{"formula": "bare Ru(0001) versus hydroxylated monoclinic ZrO2(-111), with 4.5 bridging OH per nm²", "case": "initial uptake of bis(ethylcyclopentadienyl)ruthenium after the inhibitor butanal (100 Pa; a layer with a one-molecule gap in each cell wherever it stays), precursor at 10 Pa", "xc": "transition-state theory on rev-vdW-DF2//r2SCAN+rVV10 (no better than guessing on published processes)", "remark": "this method missed its lab check on sticking probabilities; first steps on ideal surfaces, not a film's selectivity; this approach missed its lab check on selectivity; uptake on Ru(0001) may be too high; uptake on ZrO2 is rough", "log10 of the uptake rate ratio of Ru(0001) to ZrO2 at 150 °C": 16.8, "log10 of the uptake rate ratio of Ru(0001) to ZrO2 at 250 °C": 14.2, "log10 of the uptake rate ratio of Ru(0001) to ZrO2 at 350 °C": 12.1}